gas-phase reaction Zn(NEt2)2 + H2S → Zn(NEt2)(SH) + HNEt2 | r2SCAN-D4//PBE0-D3(BJ) (remark: not checked against measurements; the reactants first form a complex; the barrier from the reactants' complex may be much higher) | apparent enthalpy barrier of the single step at 298 K, relative to infinitely separated reactants: -15.0 kJ/mol
gas-phase reaction MoOCl4 + Si(NH2)(OSiH3)3 → Mo(OSi(OSiH3)3)(NH2)Cl4, second reactant: a molecular model of an amino group on oxide; surface modeled: silicon oxynitride | r2SCAN-D4//ωB97X-D3(BJ) (ωB97X-V for some structures) (remark: not checked against measurements) | H(TS) − H(separated reactants) at 298 K on the singlet (S = 0) surface: 64.5 kJ/mol
the gas-phase reaction WBr5 + H2 → WHBr4 + HBr | PBE0-D3(BJ)//ωB97M-V (remark: not checked against measurements; spin-orbit coupling is treated only roughly) | apparent enthalpy barrier of the single step at 298 K, relative to infinitely separated reactants: 77.1 kJ/mol
the gas-phase reaction Al(iPr-amd)Cl2 → AlHCl2 + CH3CH(CH3)NC(CH3)NC(CH3)CH3, iPr-amd: N,N'-diisopropylacetamidinate | ωB97M-V//PBE0-D3(BJ) (remark: this method missed its lab check on main-group barriers; the saddle lies below the separated products; a bond opens before this saddle, over an unknown barrier) | activation enthalpy ΔH‡ at 298 K, one step: 186.4 kJ/mol